With DFT-r2SCAN, we obtain for V₈C₇ (space group Fmmm) (nonmagnetic calculation) an atomic volume of 9.5 Å³ per atom. Calculations on La₂NiTcO₆ (space group P2₁/c) with DFT-r2SCAN yield an atomic volume of 12.4 Å³ per atom. Calculations on PdGa2O5 (space group C2/c) with DFT-r2SCAN yield an atomic volume of 10.9 Å³ per atom. Calculations on KSr₂Ni₂O₆ (space group P1̄) with r2SCANh yield an atomic volume of 12.8 Å³ per atom. With DFT-r2SCAN, we obtain for Sr₃Y₂Sb₄ (space group C2/c) an atomic volume of 32.6 Å³ per atom. Calculations on BaCuFeO₃ (space group I4mm) with r2SCAN+U yield an atomic volume of 13.5 Å³ per atom. Calculations on In₉B (space group P1̄) with DFT-r2SCAN yield an atomic volume of 24.9 Å³ per atom. With DFT-r2SCAN, we obtain for Rb₂HgSn (space group Cmcm) an atomic volume of 41.9 Å³ per atom. With r2SCAN+rVV10, we obtain for SbI₂Cl (space group P2₁) an atomic volume of 38.5 Å³ per atom. With r2SCAN+U+rVV10, we obtain for Cs₃MnCl₅ (space group I4/mcm) an atomic volume of 33.8 Å³ per atom. With r2SCAN+rVV10, we obtain for NbAsS₅ (space group P1) an atomic volume of 22.3 Å³ per atom. Calculations on CrRuF₈ (space group P1̄) with r2SCAN+U+rVV10 yield an atomic volume of 12.6 Å³ per atom.